First-principles data

Calculations on an O atom (bonded to 1 In and 2 Ga at 1.82 to 2.11 Å) in amorphous InGaO_x (In/Ga = 1/1) (defect-free, quenched sample 6) with HSE06 on r2SCAN geometries (remark: such values missed their lab check; a learned potential made the glass) yield a C_Q(¹⁷O) of 4.83 MHz. Calculations on Br-doped 2H-WSe2 (P63/mmc) with 1.56% of Se sites substituted (5.0×10²⁰ cm⁻³) (bulk layered crystal, periodic array of neutral dopants, at the undoped r2SCAN+rVV10 lattice, site symmetry 3m) with r2SCAN+rVV10 (remark: not checked against measurements) yield a mean nearest-neighbour distance of bromine of 2.621 Å, a Br offset from the regular lattice position of 0.09 Å and an average nearest-neighbor distance of the replaced atom in the undoped crystal of 2.533 Å. Calculations on a Zn atom (bonded to 5 O; 3.48 Å from the defect) at interstitial H (charge +1; as a hydroxyl; nearest metals Ga at 2.5 Å, Zn at 2.6 Å, In at 3.0 Å, Zn at 3.0 Å and Zn at 3.1 Å) in amorphous InGaZnO_x (In/Ga/Zn molar ratio 1/3/6) with DFT (r2SCAN) (remark: not checked against measurements; a learned potential made the glass; without the cell's charged background, about 0.2 eV higher per unit of positive charge; with the core hole its sign may differ) yield an initial-state Zn 1s core-level binding energy shift relative to the Zn average in the defect-free film of -0.36 eV and an initial-state ΔBE(Zn 1s) vs. the same atom without the defect of 0.04 eV. Calculations on the reaction HF* → F* + H* on Si-terminated Mo3Si(110) precovered with 17.7 F per nm² (1.35 nm² cell) with rev-vdW-DF2 (remark: this method missed its lab check on clean surfaces' barriers; the barrier may be too high, as the path starts above the reactants' lowest state; the surface itself rearranges; the layer rearranges into a higher form than its reference, and a lower one may exist) yield a transition-state energy referenced to the vapour-phase reactant of 1.81 eV and a ΔETS relative to the clean surface (gas-phase reference for both) of 1.69 eV.